PET-OMat-S (machine-learned potential) predicts that WMoSeTe2S (P3m1) (remark: doubtful: it includes the strain energy of another functional's geometry) has a ΔH_mix relative to WMoSeTe3 (P3m1) and WMoSeS3 (P3m1) of 38.82 meV/atom.